[DFT-r2SCAN] hexagonal InPdZr (P6_3/mmc): Bader volume averaged over Zr sites = 15.8 Å³, Bader volume averaged over Pd sites = 21.5 Å³, Bader volume averaged over In sites = 19.7 Å³
[r2SCAN+U] Li4CoCr3O8 (P2/m): formation energy per atom = -2.23 eV per atom
[DFT-r2SCAN] tetragonal Cu2GaS4Zn (I-42m): zz component of the Cu electric-field-gradient tensor in its principal axis system = 0.74 ×10²¹ V/m², EFG asymmetry parameter η at the Cu site = 0.00, magnitude of e²qQ/h at the Cu site = 3.95 MHz, highest Cu NQR frequency = 1.97 MHz, zz component of the Zn electric-field-gradient tensor in its principal axis system = 0.61 ×10²¹ V/m², EFG asymmetry parameter η at the Zn site = 0.00
[DFT-HSE06] triclinic C10H17Cl3CuN4O (P-1): largest absolute integrated magnetization in any Cu atomic sphere = 0.67 Bohr magnetons